DFT results

According to ωB97M-V/SMD//B3LYP-D4 with no outer waters, the monocation [Al(C2O4)(H2O)4]⁺ in water solution (octahedral, singlet, ligand bound by 2 carboxyl O; ligand, in any protonation state: oxalate) has a lowest Wiberg bond order from Al to the ligand's carboxyl O of 0.41, a highest Wiberg bond order from Al to the ligand's carboxyl O of 0.42, a lowest Wiberg bond order from Al to water of 0.35 and a highest Wiberg bond order from Al to water of 0.37.

At the ωB97M-V/SMD//B3LYP-D4 with no outer waters level, aqueous [Al(C10H12N2O8)(OH)]²⁻ (octahedral, singlet, ligand bound by 2 amine N and 3 carboxyl O; ligand, in any protonation state: ethylenediaminetetraacetate) shows a lowest Wiberg bond order from Al to the ligand's carboxyl O of 0.40, a highest Wiberg bond order from Al to the ligand's carboxyl O of 0.41, a lowest Wiberg bond order from Al to the ligand's amine N of 0.27, a highest Wiberg bond order from Al to the ligand's amine N of 0.28 and a Wiberg bond order from Al to hydroxide of 0.59.